{"formula": "Ra2TlTaO6", "sg": "#225", "xc": "PBEsol", "calculated smallest direct gap [eV]": 2.410}
{"formula": "CdSe", "sg": "#160", "case": "in the unit cell of CdS", "xc": "HSE06", "calculated smallest direct gap [eV]": 1.887, "measured": "unstrained CdSe (P63mc): band gap 1.8 eV (0 K)"}